r2SCAN+rVV10 gives the reaction Si-N + HCl → Si-Cl + H-N of one molecule with one Si-N bond in a-Si2N2O (at one 1.72 Å bond picked for a low transition state, with the attacked Si bonded to 1 O and 3 N, and the leaving N to 3 Si at angles of 87° and 122° to the bond) (remark: a learned potential made the glass) a zero-point contribution to the precursor-state energy (referenced to the gas-phase molecule and pristine glass) of 0.07 eV.
PBEsol on HSE06 geometries predicts that vanadium at the Si position next to H in an interstitial position in 4H-silicon carbide (space group P63mc) (4H polytype, charge +1, spin 1/2, on the quasi-cubic site of Si, about C1 symmetry, nucleus: C with 3 Si at 1.87 to 1.88 Å and 1 V at 1.92 Å, 1.92 Å from the atom with the most spin) has an isotropic ¹³C hyperfine coupling constant of -10.2 MHz, a ¹³C anisotropic hyperfine parameter b (A∥ = a + 2b) of 1.84 MHz and a local spin population from Voronoi analysis of 0.004 electrons.
HSE06 ΔSCF on r2SCAN+rVV10 geometries gives a C atom (in C5H13O2Si; bonded to 3 H and O; 3.2 Å above the adsorbate-free surface's top heavy atom) of the adsorbed product of the step N-H* + Si(nPr)(OMe)3 → N-Si(nPr)(OMe)2* + MeOH on β-Si3N4(0001) surface with 6.0 NH2 and 6.0 NH groups per nm² (coverage 0.67 per nm²) (remark: not checked against measurements; the product may have lower forms) a core-level C 1s binding-energy shift (relative to C bonded to 3 H and O in gaseous Si(nPr)(OMe)3, a mean over 3 such atoms) of -0.98 eV.
PBEsol ΔSCF on r2SCAN+rVV10 geometries gives a C atom (in C5H7O2; bonded to O and 2 C; one of 2 alike) of reacted acetylacetone (enol) (split into C5H7O2 (on Y) and H (on O)) on hydroxylated bixbyite Y2O3(111) substrate with 3.1 × 10¹⁴ bridging OH groups/cm² (coverage 0.52 per nm²) (remark: its lab check passed, but had no case like this; other products may be lower; less sure, as electrons probably drifted into a level that the hole pulls down) a C 1s BE (vs. E_vac of the adsorbate-free surface, one-point calibration to experiment) of 291.11 eV.
HSE06 gives a C vacancy with 2 N in place of 2 Si beside it near the interface of SiO2 on the polar faces of 4H-SiC (3.8 Å into the 4H-SiC from interface 1, the Si face, (0001), of 4H-SiC against SiO2) (remark: one site in one model; this method missed its lab check) a C-13 A_iso for the atom with the most unpaired spin in the +3 charge state of 150.3 MHz.
optB88-vdW//rev-vdW-DF2 predicts that SiH(CH3)3* dissociating to Si(CH3)3* + H* on Ru(0001) at 3.1 Me-amd/nm² (1.59 nm² cell, Me-amd: N,N'-dimethylacetamidinate) (remark: the same calculation in rev-vdW-DF2 missed its lab check on clean surfaces' barriers; the barrier may be too high, as the path starts above the reactants' lowest state; the clean surface's cell may differ in width; the clean surface's value is doubtful) has a TS energy shift, covered minus clean surface, gas-referenced of 1.05 eV.
PBEsol on r2SCAN+rVV10 geometries gives a free-standing (-111) film of 6 cation layers cut from monoclinic (P21/c) ZrO2 (with 2 H2O taken up on each face, doped with 1 Ge for Zr per 44 Å² cell, dopants in the second cation layer) (remark: the same calculation in r2SCAN+rVV10 missed its lab check) an E(Ge at site) − E(Ge at mid-film), negative if favorable of -0.111 eV per Ge.
r2SCAN ΔSCF on r2SCAN+rVV10 geometries predicts that a C atom (bonded to N and 3 C) of intact adsorbed tBuNH2 on pristine rhodium (111) substrate (coverage 1.01 per nm²) (remark: not checked against measurements; the hole is probably overscreened in this small cell) has a core-level C 1s binding-energy shift (relative to C bonded to N and 3 C in gaseous tBuNH2, after adding the adsorbate-free surface's work function) of -0.03 eV and a final-state (screening) part of the C 1s shift (relative to C bonded to N and 3 C in gaseous tBuNH2, after adding the adsorbate-free surface's work function) of -2.00 eV.
rev-vdW-DF2 gives an ordered monolayer of the amine C8H19N (R-NH2 → RNH2*, R = octyl) on bare CoSi2(111), ending in a Si-Co-Si trilayer (4.1 molecules per nm², 2 per cell) (remark: not checked against measurements) a bare-substrate work function of 5.32 eV.
RPBE gives Sn substituting for Cu at the coincidence interface of Al-terminated θ-CuAl2(001) with TiN(001) (one solute atom per 0.72 nm², matched at 1:4 surface cells, rotated by 0°, TiN strained by 0.3% and 0.3%) (remark: the same calculation in r2SCAN missed its lab check; an idealized interface, with no sites tried inside the TiN) a change in Griffith work of interfacial separation per solute atom (Rice-Wang, negative if embrittling), solute on the CuAl2 fracture surface of -1.27 eV.
r2SCAN+rVV10 gives the reaction O-H* + Co(acac)3 → O-Co(acac)2* + Hacac (first ligand exchange) on α-cristobalite SiO2(101) with single silanols (one OH per surface Si) at 4.9 per nm² (1.63 nm² cell) (remark: this method missed its lab check on barriers; the saddle may be that of another motion) a maximum uphill energy along the full pathway through desorption, from any state to any later one of 1.84 eV.
r2SCAN ΔSCF on r2SCAN+rVV10 geometries predicts that a surface O atom (bonded to 2 La, and to C of the adsorbate; 0.9 Å above the adsorbate-free surface's top heavy atom) beside intact adsorbed HCOOH on bare hexagonal La2O3(0001) (coverage 0.83 per nm²) (remark: its lab check passed, but had no case like this; the substrate's O line converged slowly; at best metastable, as a reacted form is lower; a bond of the surface opens; a little less sure, as it converged slowly) has a ΔE_B(O 1s) relative to the substrate line of 2.03 eV and a final-state (screening) contribution to the O 1s binding energy shift from the substrate line of 1.23 eV.